Q: What does r²SCAN+rVV10 give for Si substitutional at the Mo site of freestanding single-layer 2H-MoSe2 (remark: not checked against measurements)?
A: The formation energy when neutral (from diamond-structure Si and bcc Mo) is 3.75 eV.

Task: estimate the rev-vdW-DF2 result for Co substitutional at the W site of freestanding single-layer 2H-WS2 (remark: a lower bound, as the guest's own compounds aren't counted; not checked against measurements).
Answer: uncharged-defect formation energy (W-rich, μ_Co from bulk hcp Co) 3.94 eV and uncharged-defect formation energy (S-rich, μ_Co from bulk hcp Co) 1.45 eV

Q: What does rev-vdW-DF2 give for Ru substitutional at the Mo site of freestanding single-layer 2H-MoS2 (remark: not checked against measurements)?
A: The formation energy of the neutral defect relative to bulk hcp Ru and bulk bcc Mo is 2.93 eV.

Q: What does rev-vdW-DF2 give for Mn substitutional at the W site of freestanding single-layer 2H-WSe2 (remark: its spin or shape changed in this method; not checked against measurements)?
A: The formation energy when neutral (from α-Mn and bcc W) is 1.32 eV.

Q: What does HSE06 give for Y substitutional at the Mo site of freestanding single-layer 2H-MoTe2 (remark: a lower bound, as the guest's own compounds aren't counted; not checked against measurements)?
A: The uncharged-defect formation energy (Mo-rich, μ_Y from bulk hcp Y) is -0.57 eV and the uncharged-defect formation energy (Te-rich, μ_Y from bulk hcp Y) is -1.57 eV.